Relaxed structures from a DFT study of Sr on Al's site in YAl3N4 (Cm)

They can include metastable forms and reference structures, such as a clean host or a free molecule. Learned potentials proposed many of the starting structures, and made any amorphous part.

A periodic cell (Al26N36SrY9, charge -1), relaxed in r2SCAN with forces of up to 0.15 eV/Å left:
72
Lattice="0 -9.8123 0 9.1326 0 5.0285 -8.6343 -4.9061 5.0669" pbc="T T T"
Y 0.057 -9.814 0.068
N 0.158 -4.908 1.292
N 0.147 -8.162 1.409
N 0.147 -1.651 1.411
Al 1.869 -4.907 2.029
Al 1.918 -8.09 2.079
Al 1.918 -1.723 2.079
Al -1.48 -8.144 2.338
Al -1.481 -1.668 2.338
Al -1.308 -4.906 2.439
N -1.754 -9.812 3.134
N 4.751 -8.187 3.36
N -1.222 -6.563 3.404
N 4.709 -4.904 3.436
N -1.221 -3.249 3.403
N 4.752 -1.62 3.357
N -4.73 -9.811 3.943
N 1.583 -7.846 3.889
N 1.227 -4.907 3.873
N 1.585 -1.967 3.89
N 7.171 -6.557 3.995
N -4.585 -6.529 3.973
N -4.583 -3.28 3.974
N 7.17 -3.252 3.995
Al 6.326 -8.185 4.422
Al 0.436 -6.507 4.4
Al 0.438 -3.307 4.399
Al 6.325 -1.623 4.42
Al -5.514 -11.474 4.476
Sr 0.356 -9.813 4.495
Al -5.513 -8.149 4.477
Al -5.5 -4.905 4.481
Al 6.308 -4.905 4.494
Y -2.85 -9.808 5.023
Y 3.121 -4.909 4.976
Y 3.364 -8.146 5.088
Y -2.654 -6.55 5.067
Y -2.652 -3.26 5.067
Y 3.368 -1.669 5.089
N -2.522 -11.412 6.39
N 3.336 -9.815 6.418
N -2.522 -8.209 6.39
N 5.922 -8.112 6.387
N 3.348 -6.473 6.401
N -2.534 -4.904 6.393
N 3.347 -3.345 6.402
N 5.921 -1.7 6.385
N -5.76 -11.418 6.46
N -5.759 -8.208 6.461
N 0.102 -6.547 6.516
N -5.819 -4.906 6.498
N 6.051 -4.906 6.514
N 0.102 -3.263 6.514
N 0.11 -9.811 6.988
Al 5.044 -6.489 7.12
Al -0.836 -4.904 7.147
Al 5.043 -3.323 7.121
Al -0.865 -11.419 7.232
Al 5.13 -9.812 7.157
Al -0.864 -8.204 7.232
Al -4.018 -11.442 7.496
Al -4.019 -8.179 7.496
Al 1.871 -6.527 7.497
Al -4.052 -4.903 7.465
Al 1.87 -3.286 7.496
Al 1.92 -9.812 7.607
N 2.031 -11.511 8.52
N 2.032 -8.114 8.522
N 1.999 -4.906 8.51
N -1.376 -4.904 9.031
Y 0.498 -11.468 10.072
Y 0.497 -8.158 10.073

A periodic cell (Al26N36SrY9, charge +1, atomic moments summing to 1.5 μB), relaxed in r2SCAN:
72
Lattice="0 -9.8123 0 9.1326 0 5.0285 -8.6343 -4.9061 5.0669" pbc="T T T"
Y 0.025 -9.815 0.102
N 0.15 -4.914 1.272
N 0.159 -8.173 1.468
N 0.163 -1.646 1.467
Al 1.849 -4.908 2.045
Al 1.948 -8.08 2.063
Al 1.952 -1.732 2.065
Al -1.506 -8.084 2.318
Al -1.505 -1.734 2.314
Al -1.32 -4.909 2.421
N -1.897 -9.817 3.026
N 4.713 -8.179 3.406
N -1.213 -6.552 3.416
N 4.718 -4.904 3.435
N -1.211 -3.265 3.412
N 4.72 -1.634 3.398
N 1.572 -7.807 3.88
N 1.239 -4.904 3.884
N 1.583 -2.002 3.885
N -4.804 -9.809 3.971
N 7.24 -9.809 3.988
N -4.588 -6.502 3.979
N -4.585 -3.305 3.98
Sr 0.339 -9.816 4.148
Al 6.317 -8.166 4.422
Al 0.413 -6.477 4.439
Al 0.418 -3.331 4.437
Al 6.321 -1.643 4.417
Al -5.516 -4.903 4.493
Al 6.336 -4.904 4.464
Al -5.474 -11.557 4.574
Al -5.474 -8.064 4.572
Y 3.148 -4.906 4.981
Y -2.833 -9.811 5.054
Y 3.328 -8.159 5.125
Y -2.662 -6.514 5.062
Y -2.657 -3.294 5.059
Y 3.345 -1.655 5.122
N -2.61 -11.457 6.38
N 3.594 -9.814 6.414
N -2.607 -8.166 6.378
N 5.959 -8.047 6.367
N 3.341 -6.474 6.411
N -2.541 -4.903 6.437
N 3.341 -3.34 6.411
N 5.957 -1.766 6.362
N -5.773 -11.419 6.491
N -5.775 -8.207 6.489
N 0.096 -6.537 6.519
N -5.821 -4.905 6.529
N 6.052 -4.906 6.497
N 0.096 -3.269 6.517
N -0.354 -9.809 6.566
Al 5.047 -6.473 7.113
Al 5.046 -3.341 7.113
Al -0.932 -11.492 7.178
Al 5.398 -9.812 7.15
Al -0.93 -8.127 7.179
Al -0.843 -4.902 7.183
Al -4.052 -11.447 7.528
Al -4.052 -8.178 7.524
Al 1.866 -6.52 7.503
Al -4.051 -4.904 7.506
Al 1.866 -3.291 7.501
Al 2.664 -9.813 7.948
N 2.086 -11.488 8.518
N 2.086 -8.136 8.518
N 1.973 -4.904 8.536
N -1.425 -11.462 9.021
N -1.422 -8.158 9.022
Y 0.518 -11.488 10.064
Y 0.522 -8.149 10.068

A periodic cell (Al26N36SrY9, atomic moments summing to 0.7 μB), relaxed in r2SCAN with forces of up to 0.11 eV/Å left:
72
Lattice="0 -9.8123 0 9.1326 0 5.0285 -8.6343 -4.9061 5.0669" pbc="T T T"
Y 0.041 -9.812 0.096
N 0.149 -4.909 1.272
N 0.15 -8.169 1.456
N 0.152 -1.643 1.455
Al 1.929 -8.08 2.105
Al 1.843 -4.906 2.051
Al 1.931 -1.729 2.106
Al -1.51 -8.094 2.31
Al -1.508 -1.722 2.309
Al -1.309 -4.908 2.432
N -1.921 -9.815 3.025
N 4.744 -8.183 3.378
N -1.215 -6.561 3.408
N 4.71 -4.905 3.438
N -1.213 -3.256 3.406
N 4.746 -1.627 3.375
N 1.597 -7.833 3.911
N 1.213 -4.904 3.88
N 1.6 -1.975 3.913
N -4.822 -9.812 3.974
N -4.583 -6.507 3.983
N -4.579 -3.303 3.984
Sr 0.309 -9.812 4.194
Al 6.328 -8.168 4.414
Al 0.44 -6.508 4.415
Al 0.442 -3.301 4.415
Al 6.33 -1.64 4.413
Al -5.511 -4.905 4.501
Al 6.328 -4.905 4.467
Al -5.487 -11.559 4.576
Al -5.488 -8.065 4.576
Y -2.857 -9.811 5.042
Y 3.12 -4.91 4.974
Y 3.373 -8.149 5.113
Y -2.651 -6.521 5.057
Y -2.646 -3.287 5.057
Y 3.379 -1.67 5.112
N -2.604 -11.446 6.376
N 3.57 -9.816 6.413
N -2.604 -8.175 6.374
N 5.956 -8.046 6.354
N 3.345 -6.466 6.415
N -2.529 -4.904 6.421
N 3.345 -3.354 6.416
N 5.956 -1.768 6.353
N -5.78 -11.421 6.491
N -5.779 -8.203 6.492
N 0.096 -6.542 6.527
N -5.823 -4.904 6.523
N 6.06 -4.907 6.502
N 0.095 -3.266 6.526
N -0.347 -9.809 6.609
Al 5.361 -9.814 7.134
Al 5.047 -6.471 7.111
Al 5.048 -3.344 7.111
Al -0.93 -11.493 7.186
Al -0.931 -8.126 7.186
Al -0.834 -4.904 7.174
Al -4.057 -11.449 7.52
Al -4.057 -8.174 7.519
Al 1.871 -6.527 7.503
Al -4.048 -4.905 7.487
Al 1.871 -3.288 7.501
Al 2.652 -9.814 7.931
N 2.078 -11.494 8.528
N 2.076 -8.134 8.53
N 1.985 -4.907 8.532
N -1.429 -11.459 9.024
N -1.429 -8.162 9.024
N -1.381 -4.903 9.048
Y 0.515 -11.484 10.068
Y 0.513 -8.143 10.071

A periodic cell (Al26N36SrY9, charge -1), relaxed in r2SCAN with forces of up to 0.17 eV/Å left:
72
Lattice="0 -9.8123 0 9.1326 0 5.0285 -8.6343 -4.9061 5.0669" pbc="T T T"
Y -0.007 -0.004 0.007
N 0.035 -8.143 1.305
N 0.034 -1.676 1.307
N 0.18 -4.911 1.363
Al 1.739 -8.185 2.027
Al 1.738 -1.632 2.026
Al 1.875 -4.909 2.096
Al -1.314 -4.91 2.443
Al -1.365 -8.174 2.465
Al -1.366 -1.644 2.467
N -1.17 -6.542 3.414
N 4.773 -4.909 3.376
N -1.169 -3.278 3.412
N -1.238 -9.815 3.458
N 4.716 -7.83 3.725
N 4.714 -1.987 3.728
N 1.259 -8.191 3.9
N 1.259 -1.624 3.9
N -4.61 -9.814 4.003
N -4.666 -6.518 3.972
N 1.34 -4.908 3.971
N -4.667 -3.3 3.973
Al 0.387 -9.814 4.442
Al -5.623 -4.909 4.437
Al 6.367 -4.908 4.419
Al -5.508 -11.457 4.487
Al -5.509 -8.172 4.488
Al 6.34 -8.104 4.545
Al 0.419 -6.538 4.46
Al 0.418 -3.281 4.46
Al 6.339 -1.713 4.546
Y -2.682 -6.567 4.969
Y 3.315 -4.915 5.011
Y -2.683 -3.246 4.966
Y 3.136 -11.486 5.102
Y -8.582 -11.422 5.052
Y -2.691 -9.813 5.114
Y -8.583 -8.21 5.053
Y 3.139 -8.149 5.098
N -2.222 -4.906 6.095
N -6.224 -4.908 6.286
N -2.547 -11.494 6.414
N 3.392 -9.816 6.401
N -2.547 -8.133 6.416
N 3.364 -6.509 6.411
N 3.362 -3.319 6.412
N -5.827 -11.47 6.516
N 0.121 -9.814 6.492
N -5.826 -8.161 6.517
N 0.183 -6.588 6.497
N 6.039 -4.909 6.487
N 0.183 -3.229 6.498
N 6.033 -8.172 6.572
N 6.031 -1.646 6.574
Al -0.83 -11.464 7.136
Al -0.831 -8.163 7.138
Al 5.056 -6.537 7.13
Al -0.731 -4.908 7.098
Al 5.055 -3.283 7.13
Al 5.076 -9.815 7.154
Al -4.029 -11.414 7.538
Al 1.901 -9.815 7.493
Al -4.029 -8.216 7.539
Al 1.883 -6.546 7.484
Sr -4.051 -4.909 7.516
Al 1.883 -3.274 7.486
N 1.912 -4.911 8.42
N 2.035 -11.447 8.466
N 2.034 -8.185 8.466
N -1.344 -11.424 9.009
N -1.344 -8.203 9.01
N -1.502 -4.908 8.975

A periodic cell (Al26N36SrY9, charge +1), relaxed in r2SCAN with forces of up to 0.35 eV/Å left:
72
Lattice="0 -9.8123 0 9.1326 0 5.0285 -8.6343 -4.9061 5.0669" pbc="T T T"
Y 0.079 -0.106 0.122
N 0.04 -8.131 1.313
N -0.048 -1.856 1.342
N 0.147 -4.982 1.372
Al 1.752 -8.199 2.009
Al 1.847 -4.951 2.107
Al 1.615 -1.766 2.068
Al -1.39 -8.169 2.417
Al -1.342 -4.956 2.448
Sr 4.258 -0.695 2.36
Al -1.408 -1.695 2.517
Al 4.6 -3.51 2.571
N 5.198 -8.358 2.919
N -1.183 -9.813 3.402
N 4.754 -5.18 3.434
N -1.243 -6.604 3.513
N -1.25 -3.391 3.53
N 1.419 -8.18 3.932
N 1.236 -1.66 3.931
N -4.669 -13.108 4.031
N -4.608 -9.765 3.952
N -4.537 -6.482 4.029
N 1.323 -4.925 3.979
N 4.647 -2.335 4
N 7.236 -0.187 4.063
Al -5.508 -11.404 4.43
Al 0.434 -9.782 4.437
Al 6.53 -8.271 4.437
Al -5.644 -4.897 4.425
Al -5.49 -8.114 4.493
Al 0.455 -6.564 4.47
Al 6.362 -5.019 4.463
Al 0.387 -3.315 4.493
Al 6.325 -1.851 4.666
Y 3.511 -8.101 4.809
Y -2.666 -9.454 4.97
Y 3.288 -4.81 5.035
Y -2.747 -12.831 5.054
Y -2.573 -6.126 5.146
Y 3.05 -11.497 5.258
N -2.486 -11.123 6.253
N 3.395 -9.633 6.265
N 3.355 -6.559 6.295
N -6.353 -4.986 6.26
N 6.008 -8.17 6.435
N 0.139 -12.997 6.515
N -5.808 -11.492 6.48
N 0.121 -9.683 6.467
N -2.675 -7.819 6.468
N 0.013 -6.447 6.48
N 6.029 -4.937 6.498
N 3.343 -3.326 6.537
N 5.994 -11.482 6.65
N -5.819 -8.204 6.569
N -2.594 -4.234 6.873
Al -0.814 -11.33 7.085
Al 5.055 -9.795 7.106
Al 5.046 -6.538 7.128
Al -0.903 -8.076 7.159
Al 5.051 -3.305 7.183
Al -3.97 -11.463 7.306
Al -0.754 -4.781 7.324
Al 1.922 -9.656 7.421
Al 1.856 -6.508 7.407
Al 1.838 -13.054 7.521
N 2.046 -11.331 8.384
N 1.879 -4.904 8.407
N 2.059 -8.076 8.458
N -1.335 -11.504 8.962
N -1.38 -8.314 9.002
Y 0.579 -11.458 10.036
Y 0.533 -8.3 10.032

A periodic cell (Al26N36SrY9, charge -1), relaxed in r2SCAN with forces of up to 0.19 eV/Å left:
72
Lattice="0 -9.8123 0 9.1326 0 5.0285 -8.6343 -4.9061 5.0669" pbc="T T T"
Y 0.016 -9.82 0.054
N 0.126 -8.139 1.338
N 0.17 -4.906 1.327
N 0.125 -1.678 1.339
Al 1.84 -8.174 2.051
Al 1.871 -4.907 2.077
Al 1.839 -1.639 2.05
Al -1.343 -8.165 2.458
Al -1.287 -4.907 2.472
Al -1.345 -1.648 2.458
N -1.22 -9.813 3.435
N 4.728 -4.908 3.42
N -1.182 -3.276 3.449
N 4.686 -8.185 3.471
N -1.182 -6.537 3.45
N 4.682 -1.631 3.471
N 1.31 -8.219 3.868
N -4.704 -6.543 3.949
N 1.295 -4.905 3.936
N 1.309 -1.593 3.867
N -4.599 -9.811 4.011
N -4.702 -3.272 3.951
Al 0.412 -9.813 4.418
N 7.085 -9.814 4.386
Al 0.446 -6.607 4.437
Al 0.445 -3.205 4.438
Al -5.516 -11.432 4.502
Al -5.521 -8.194 4.502
Al -5.556 -4.908 4.474
Al 6.333 -4.908 4.453
Al 6.273 -8.175 4.584
Al 6.272 -1.64 4.584
Y -2.765 -13.055 4.987
Y -2.768 -6.573 4.987
Y 3.215 -4.91 5.021
Y 3.153 -11.451 5.059
Y -2.67 -9.816 5.097
Y 3.157 -8.178 5.057
N -2.911 -4.909 6.218
N 0.379 -12.745 6.355
N -2.532 -11.482 6.415
N 3.374 -9.814 6.402
N -2.533 -8.147 6.413
N 0.38 -6.883 6.353
N 3.42 -6.532 6.357
N 3.422 -3.287 6.359
N -5.794 -11.454 6.525
N 0.118 -9.812 6.495
N -5.793 -8.172 6.525
N -5.922 -4.906 6.485
N 6.065 -4.907 6.523
N 6.005 -8.138 6.602
N 6.004 -1.674 6.6
Al -0.794 -11.415 7.093
Al -0.795 -8.21 7.092
Al 5.071 -6.526 7.137
Al 5.073 -3.288 7.139
Al 5.07 -9.812 7.167
Sr -0.738 -4.909 7.186
Al -4.014 -11.471 7.53
Al 1.881 -9.814 7.494
Al -4.014 -8.158 7.53
Al 1.948 -6.609 7.463
Al -4.163 -4.908 7.506
Al 1.95 -3.206 7.464
N 1.935 -4.908 8.411
N 2.031 -11.42 8.505
N 2.028 -8.208 8.503
N -1.435 -11.465 9.006
N -1.438 -8.16 9.006
Y 0.493 -11.441 10.071
Y 0.491 -8.181 10.069

A periodic cell (Al26N36SrY9, charge +1), relaxed in r2SCAN with forces of up to 0.44 eV/Å left:
72
Lattice="0 -9.8123 0 9.1326 0 5.0285 -8.6343 -4.9061 5.0669" pbc="T T T"
N 0.115 -8.234 1.232
N 0.113 -1.586 1.231
N 0.129 -4.908 1.404
Al 1.845 -8.206 1.98
Al 1.844 -1.609 1.98
Al 1.846 -4.907 2.098
Al -1.322 -8.171 2.452
Al -1.344 -4.908 2.508
Al -1.319 -1.641 2.453
Al 4.361 -9.816 2.688
N -1.245 -9.812 3.393
N 4.715 -4.909 3.408
N 4.479 -8.078 3.517
N -1.295 -6.552 3.545
N -1.296 -3.265 3.545
N 4.475 -1.741 3.521
N 1.243 -8.23 3.757
N 1.239 -1.579 3.754
N -4.551 -9.812 3.959
N -4.585 -6.528 4.031
N 1.279 -4.905 3.99
N -4.591 -3.283 4.031
Al 0.38 -9.81 4.345
Al 6.137 -8.062 4.417
Al 0.434 -6.649 4.374
Al 6.344 -4.908 4.412
Al 0.434 -3.164 4.373
Al 6.134 -1.754 4.419
Al -5.456 -11.415 4.52
Al -5.455 -8.208 4.521
Al -5.564 -4.908 4.491
Y 8.763 -9.813 4.938
Y 2.966 -11.502 5.147
Y -2.65 -9.816 5.054
Y 2.975 -8.118 5.144
Y 3.261 -4.905 5.087
Y -2.748 -6.404 5.282
Y -2.754 -3.404 5.277
N 0.559 -12.609 6.3
N 0.55 -7.016 6.301
N -2.558 -11.505 6.4
N 3.384 -9.81 6.372
N 6.095 -8.19 6.449
N -2.561 -8.124 6.4
N 3.507 -6.512 6.449
N 3.508 -3.296 6.449
N -5.831 -11.435 6.498
N 0.124 -9.812 6.462
N -5.83 -8.192 6.498
N -5.766 -4.908 6.486
N 6.112 -4.906 6.494
N 6.098 -1.624 6.452
Sr -0.199 -4.904 6.907
Al -0.757 -11.394 7.062
Al 5.103 -9.813 7.092
Al -0.762 -8.231 7.064
Al 5.184 -6.537 7.161
N -2.506 -4.917 7.158
Al 5.184 -3.273 7.162
Al 2.059 -12.965 7.549
Al -4.113 -11.43 7.51
Al 1.922 -9.811 7.522
Al -4.114 -8.198 7.51
Al 2.053 -6.659 7.544
N 1.88 -4.907 8.503
N 2.078 -11.394 8.553
N 2.079 -8.229 8.551
N -1.945 -4.909 8.647
N -1.41 -11.466 8.944
N -1.414 -8.159 8.945
Y 0.507 -11.427 10.089
Y 0.506 -8.206 10.086

A periodic cell (Al26N36SrY9, charge +3), relaxed in r2SCAN with forces of up to 0.30 eV/Å left:
72
Lattice="0 -9.8123 0 9.1326 0 5.0285 -8.6343 -4.9061 5.0669" pbc="T T T"
Y -0.016 -6.613 0.037
Y 0.017 -0.04 0.045
N 0.127 -8.222 1.391
N 0.191 -4.96 1.362
N 0.221 -1.701 1.363
Al 1.918 -4.984 2.034
Al 1.961 -1.623 2.024
Al 1.838 -8.238 2.1
Al -1.356 -1.63 2.324
Al -1.357 -5.032 2.395
Al -1.37 -8.237 2.492
Al 4.467 -6.538 2.545
N -1.232 -3.335 3.228
N 4.762 -1.518 3.328
N 4.717 -4.852 3.404
N -1.25 -9.926 3.459
N -1.261 -6.601 3.501
N 4.655 -8.092 3.567
Al 0.506 -3.321 3.693
N 1.293 -8.31 3.917
N 1.282 -4.984 3.911
N -4.837 -3.331 3.877
N 1.337 -1.693 3.884
N -4.565 -9.89 4.034
N -4.512 -6.594 4.074
N 7.148 -6.483 4.068
N 7.184 -9.747 4.153
Al 0.397 -9.918 4.423
Al 0.42 -6.697 4.429
Al 6.357 -1.571 4.414
Al -5.449 -8.224 4.528
Al 6.301 -4.845 4.509
Y -2.815 -12.75 4.59
Al -5.548 -11.391 4.601
Al 6.283 -8.175 4.598
Al -5.487 -5.056 4.58
Y 3.198 -5.021 5.039
Y 3.259 -1.679 4.984
Y -2.656 -9.689 5.11
Y -8.605 -8.229 5.059
Y 3.135 -8.237 5.155
Y -2.611 -6.256 5.219
N 3.418 -3.342 6.295
N 3.354 -9.937 6.423
N -2.501 -8.031 6.394
N 0.367 -6.843 6.383
N 3.465 -6.583 6.448
N -2.605 -4.249 6.363
N -1.881 -12.79 6.539
N -5.815 -11.501 6.547
N -2.683 -11.528 6.452
N 0.056 -9.926 6.542
N -5.775 -8.212 6.532
N 6.05 -4.954 6.495
N -5.768 -4.905 6.519
N 6.02 -1.681 6.501
N 6.02 -8.224 6.599
Al 5.139 -3.334 6.945
Sr -0.153 -4.543 7.017
Al -0.791 -8.15 7.131
Al 5.064 -9.866 7.159
Al 5.13 -6.601 7.205
Al -1.086 -11.167 7.37
Al 1.887 -9.917 7.531
Al -4.006 -8.112 7.499
Al 1.984 -6.698 7.507
Al -4.05 -14.538 7.57
Al 2.682 -3.334 7.929
N 2.013 -11.524 8.543
N 2.079 -8.29 8.524
N 2.037 -5.012 8.49
N -1.408 -8.154 9.007

A periodic cell (Al26N36SrY9, atomic moments summing to 0.8 μB), relaxed in r2SCAN with forces of up to 0.14 eV/Å left:
72
Lattice="0 -9.8123 0 9.1326 0 5.0285 -8.6343 -4.9061 5.0669" pbc="T T T"
Y 0.023 -9.817 0.071
N 0.166 -4.905 1.344
N 0.135 -8.142 1.353
N 0.133 -1.672 1.357
Al 1.854 -8.174 2.054
Al 1.871 -4.908 2.082
Al 1.855 -1.641 2.053
Al -1.349 -8.168 2.458
Al -1.304 -4.909 2.471
Al -1.353 -1.645 2.459
N -1.225 -9.813 3.434
N 4.729 -4.91 3.42
N -1.201 -3.276 3.449
N 4.696 -8.188 3.458
N -1.198 -6.54 3.451
N 4.695 -1.631 3.455
N 1.31 -8.215 3.881
N -4.714 -6.545 3.943
N -4.72 -3.273 3.938
N 1.306 -1.596 3.88
N -4.608 -9.813 4.001
N 1.282 -4.906 3.955
Al 0.406 -9.811 4.41
N 7.097 -9.816 4.352
Al 0.437 -6.608 4.404
Al 0.436 -3.207 4.395
Al -5.52 -11.428 4.507
Al -5.523 -8.199 4.508
Al -5.558 -4.91 4.475
Al 6.326 -4.909 4.465
Al 6.273 -8.174 4.577
Al 6.274 -1.645 4.572
Y -2.791 -13.052 4.982
Y 3.179 -11.438 5.045
Y 3.178 -8.187 5.048
Y -2.783 -6.572 4.989
Y 3.218 -4.911 5.021
Y -2.685 -9.818 5.083
N -2.864 -4.904 6.223
N 3.415 -3.277 6.346
N 0.382 -12.696 6.353
N -2.538 -11.478 6.409
N 3.373 -9.814 6.401
N -2.537 -8.155 6.409
N 0.374 -6.919 6.357
N 3.414 -6.537 6.352
N -5.797 -11.452 6.529
N 0.138 -9.814 6.486
N -5.797 -8.176 6.53
N -5.909 -4.908 6.485
N 6.057 -4.908 6.52
N 6.01 -8.143 6.587
N 6.007 -1.672 6.585
Al -0.836 -11.385 7.126
Al -0.833 -8.233 7.125
Al 5.071 -6.53 7.131
Al 5.07 -3.285 7.128
Al 5.07 -9.814 7.159
Sr -0.699 -4.896 7.175
Al -4.018 -11.468 7.527
Al 1.897 -9.813 7.507
Al -4.018 -8.164 7.526
Al 1.981 -6.618 7.489
Al -4.141 -4.909 7.493
Al 1.993 -3.199 7.495
N 1.923 -4.909 8.404
N 2.022 -11.418 8.514
N 2.022 -8.21 8.514
N -1.435 -11.464 9.013
N -1.437 -8.167 9.012
Y 0.491 -11.437 10.089
Y 0.491 -8.183 10.088

A periodic cell (Al26N36SrY9, charge +2, atomic moments summing to 0.8 μB), relaxed in r2SCAN with forces of up to 0.28 eV/Å left:
72
Lattice="0 -9.8123 0 9.1326 0 5.0285 -8.6343 -4.9061 5.0669" pbc="T T T"
Y 0.01 -6.512 0.013
Y 0.011 -3.307 0.012
N 0.121 -8.24 1.237
N 0.12 -1.581 1.237
N 0.127 -4.909 1.437
Al 1.853 -8.209 1.981
Al 1.852 -1.608 1.981
Al 1.844 -4.909 2.117
Al -1.335 -8.182 2.433
Al -1.335 -1.633 2.433
Al -1.364 -4.909 2.513
Al 4.419 -9.816 2.645
N -1.228 -9.814 3.384
N 4.709 -4.909 3.422
N 4.529 -8.096 3.483
N -1.308 -6.565 3.537
N -1.309 -3.254 3.538
N 4.528 -1.723 3.485
N 1.269 -8.23 3.779
N 1.268 -1.581 3.779
N -4.558 -9.813 3.953
N -4.598 -6.532 4.028
N 1.248 -4.906 4.05
N -4.603 -3.281 4.027
Al 0.391 -9.812 4.344
Al 0.416 -6.669 4.333
Al 0.417 -3.146 4.328
Al 6.172 -8.074 4.399
Al 6.331 -4.908 4.444
Al 6.173 -1.744 4.399
Al -5.455 -11.41 4.535
Al -5.454 -8.216 4.536
Al -5.56 -4.909 4.492
Y 8.786 -9.815 4.914
Y -2.657 -9.813 5.023
Y 3.046 -11.486 5.11
Y 3.047 -8.139 5.109
Y 3.265 -4.906 5.088
Y -2.755 -13.201 5.276
Y -2.749 -6.423 5.28
N 0.48 -12.56 6.332
N 0.476 -7.061 6.333
N -2.573 -11.478 6.397
N 3.382 -9.812 6.375
N -2.573 -8.15 6.398
N 6.086 -8.191 6.434
N 3.491 -6.526 6.44
N 3.491 -3.285 6.44
N 6.087 -1.623 6.436
N -5.835 -11.431 6.515
N 0.153 -9.815 6.46
N -5.835 -8.197 6.515
N -5.749 -4.909 6.485
N 6.093 -4.907 6.5
Sr -0.107 -4.904 6.773
Al -0.827 -11.363 7.113
Al 5.1 -9.813 7.086
Al -0.826 -8.261 7.112
N -2.427 -4.914 7.115
Al 5.174 -6.544 7.162
Al 5.174 -3.27 7.162
Al -4.115 -11.421 7.508
Al 1.939 -9.812 7.533
Al -4.114 -8.209 7.508
Al 2.1 -12.949 7.594
Al 2.094 -6.676 7.588
N 1.883 -4.907 8.474
N 2.077 -11.385 8.57
N 2.078 -8.239 8.569
N -1.848 -4.909 8.594
N -1.415 -11.448 8.964
N -1.415 -8.18 8.963

A periodic cell (Al53N72SrY18, charge -1), relaxed in r2SCAN:
144
Lattice="-6.4205 -3.2708 -10.0826 -5.9223 -11.4476 0.0128 -11.8446 6.5415 0.0256" pbc="T T T"
Y -12.3 -4.9 -10.051
Y -12.283 -1.657 -10.057
Y -18.234 0.029 -10.051
Y -18.212 3.279 -9.988
N -12.203 -9.808 -8.755
N -18.107 -8.178 -8.747
N -12.229 -6.571 -8.737
N -9.59 -4.984 -8.709
N -21.339 -4.859 -8.675
N -18.105 -4.893 -8.721
N -12.138 -3.275 -8.685
N -18.127 -1.621 -8.721
N -9.594 -1.552 -8.726
N -15.433 -0.045 -8.69
N -12.216 0.007 -8.74
N -12.194 -13.073 -8.644
N -15.461 -9.81 -8.605
N -21.374 -8.179 -8.606
N -9.516 -8.177 -8.617
N -15.468 -6.54 -8.605
N -15.444 -3.267 -8.602
N -18.126 1.639 -8.632
Al -10.491 -9.783 -8.016
Al -16.411 -8.178 -7.992
Al -10.522 -6.564 -8.014
Al -22.27 -6.434 -7.972
Al -16.405 -4.905 -7.978
Al -16.415 -1.661 -7.986
Al -10.517 0.025 -8.006
Al -16.358 1.535 -7.985
Al -10.369 -3.266 -7.938
Al -7.896 -4.947 -7.72
Al -7.894 -1.586 -7.73
Al -13.684 -9.795 -7.636
Al -19.595 -8.182 -7.637
Al -13.713 -6.54 -7.64
Al -19.602 -4.906 -7.632
Al -13.649 -3.262 -7.612
Al -19.607 -1.649 -7.605
Al -13.7 0 -7.647
N -8.184 -3.263 -6.926
N -13.56 -11.436 -6.657
N -19.433 -6.553 -6.671
N -7.643 -6.543 -6.658
N -13.508 1.636 -6.678
N -13.579 -8.159 -6.647
N -13.588 -4.914 -6.647
N -19.507 -3.297 -6.618
N -13.592 -1.611 -6.629
N -10.764 -12.683 -6.19
N -11.082 -9.688 -6.159
N -16.699 1.243 -6.179
N -16.955 -8.19 -6.125
N -11.058 -6.495 -6.136
N -16.976 -4.936 -6.115
N -11.161 -3.255 -6.102
N -17.018 -1.754 -6.134
N -11.031 -0.014 -6.124
Al -11.904 -11.338 -5.666
Al -11.96 -8.114 -5.627
Al -17.841 -6.564 -5.627
Al -11.982 -4.899 -5.617
Al -17.89 -3.331 -5.592
Sr -6.047 -3.262 -5.632
Al -11.979 -1.613 -5.603
Al -17.836 -0.102 -5.641
Al -11.912 1.627 -5.64
Y -9.179 -9.84 -5.05
Y -15.043 -8.177 -5.017
Y -20.841 -6.506 -4.978
Y -9.124 -6.541 -5.04
Y -15.062 -4.89 -5.022
Y -9.272 -3.268 -5.024
Y -15.113 -1.609 -5.038
Y -9.094 -0.015 -5.025
Y -14.93 1.603 -4.999
N -8.978 -8.19 -3.711
N -14.916 -6.53 -3.681
N -8.977 -4.907 -3.688
N -14.9 -3.247 -3.687
N -8.954 -1.647 -3.671
N -8.977 1.631 -3.688
N -14.968 3.268 -3.655
N -8.942 -11.418 -3.642
N -12.248 -8.159 -3.584
N -18.174 -6.554 -3.568
N -6.309 -6.545 -3.566
N -12.239 -4.902 -3.565
N -12.211 -1.63 -3.556
N -14.88 -0.028 -3.639
N -6.308 0.004 -3.58
N -12.249 1.635 -3.591
N -18.138 -3.279 -3.547
N -6.347 -3.282 -3.129
Al -7.272 -8.177 -2.961
Al -13.207 -6.531 -2.946
Al -19.092 -4.89 -2.887
Al -7.314 -4.901 -2.862
Al -13.197 -3.259 -2.948
Al -13.18 -0.015 -2.924
Al -7.263 1.63 -2.95
Al -13.229 3.264 -2.93
Al -7.289 -1.651 -2.841
Al -10.47 -8.179 -2.604
Al -16.399 -6.544 -2.573
Al -10.458 -4.914 -2.569
Al -16.379 -3.267 -2.566
Al -10.447 -1.625 -2.567
Al -16.378 0.005 -2.555
Al -4.539 -0.003 -2.599
Al -10.472 1.638 -2.595
Al -4.548 -3.273 -2.494
N -10.341 -9.804 -1.624
N -10.355 -6.559 -1.603
N -16.279 -4.909 -1.58
N -4.367 -4.941 -1.554
N -10.34 -3.267 -1.592
N -16.26 -1.641 -1.576
N -4.382 -1.596 -1.578
N -10.328 0.016 -1.598
N -10.342 3.266 -1.608
N -7.829 -8.171 -1.093
N -13.776 -6.541 -1.087
N -13.765 -3.274 -1.084
N -13.725 -0.003 -1.066
N -1.868 0.014 -1.05
N -7.803 1.633 -1.083
N -13.737 3.267 -1.064
N -7.913 -4.938 -1.024
N -7.863 -1.605 -0.997
Al -8.731 -9.797 -0.6
Al -14.654 -4.907 -0.567
Al -14.637 -1.622 -0.574
Al -2.791 -1.63 -0.582
Al -8.714 3.25 -0.594
Al -8.752 -6.565 -0.549
Al -8.739 -3.265 -0.535
Al -8.72 0.022 -0.541
Al -14.622 1.624 -0.53
Y -5.906 -8.197 0.012
Y -11.856 -6.545 -0.001
Y -5.941 -4.907 -0.035
Y -11.844 -3.258 0.014
Y -11.815 0.011 0.016
